Within r2SCAN+rVV10, Ca2ZrSe4 (space group Pbam) is found to have an isochoric specific heat at 298 K of 0.342 J/(g K).
Within r2SCAN meta-GGA, monoclinic Ba1 O3 Sn2 (space group C2) is found to have an isochoric specific heat at 298 K of 0.304 J/(g K).
Within r2SCAN meta-GGA, monoclinic F1 Mo1 O4 Tb1 (space group P2₁/c) is found to have an isochoric specific heat at 298 K of 0.396 J/(g K).
cubic Rh2 Se4 Zn1 (space group Fd3̄m) was studied in r2SCAN meta-GGA, where its isochoric specific heat at 298 K equals 0.278 J/(g K).
Within r2SCAN meta-GGA, rhombohedral Al1 B2 O6 Sc1 (space group R3̄) is found to have an isochoric specific heat at 298 K of 0.776 J/(g K).
moganite-type AlPO₄ (space group P2/c) was studied in r2SCAN meta-GGA, where its isochoric specific heat at 298 K equals 0.736 J/(g K).
monoclinic Na1 O3 Rb1 Ti1 (space group C2/c) was studied in r2SCAN meta-GGA, where its isochoric specific heat at 298 K equals 0.589 J/(g K).
Within r2SCAN meta-GGA, orthorhombic Co1 O2 Rb3 (space group Pnma) is found to have an isochoric specific heat at 298 K of 0.392 J/(g K).